Within HSE06 ΔSCF on r2SCAN+rVV10 geometries, a surface Zn atom (bonded to 4 O; 1.3 Å below the adsorbate-free surface's top heavy atom) beside intact adsorbed trisilylamine on hydroxylated (0001) surface of wurtzite ZnO with 5.6 bridging OH groups per nm² (adsorbed at a surface density of 0.92 × 10¹⁴ per cm²) (remark: its lab check passed, but had no case like this; the slab has an unscreened polarization field; the slab's own field lowers the top's lines by roughly 0.2 eV against the substrate's; its calibration, in a metal, may not carry over; at best metastable, as a reacted form is lower; a bond of the surface opens) is found to have a Zn 2p3/2 core ionization energy (relative to the vacuum level of the surface with no adsorbate, calibrated using one experimental peak) of 1024.35 eV. Within r2SCAN ΔSCF on r2SCAN+rVV10 geometries, a surface Zn atom (bonded to 3 S, and to S of the adsorbate; 2.1 Å below the adsorbate-free surface's top heavy atom) beside reacted EtSH (bonded to the surface, from which H2S came loose) on zinc-blende ZnS(110) with 1 H₂S per top Zn (⅓ dissociated into SH and H) (adsorbed at a surface density of 0.82 × 10¹⁴ per cm²) (remark: its lab check passed, but had no case like this; the surface is metastable, as it has a lower form; its calibration, in a metal, may not carry over; other products may be lower) is found to have a Zn 2p3/2 core ionization energy (relative to the vacuum level of the surface with no adsorbate, calibrated using one experimental peak) of 1026.51 eV.